DFT results

Within vdW-DF2, Nb<sub>3</sub>MoW<sub>2</sub>Ru<sub>3</sub>Ni<sub>3</sub> (P-1, No. 2) (remark: doubtful: it includes the strain energy of another functional's geometry) is found to have an energy of mixing ΔE<sub>mix</sub> (reference states: NbMoRuNi and NbWRuNi, both in space group Pmmm) of -0.836 meV atom⁻¹.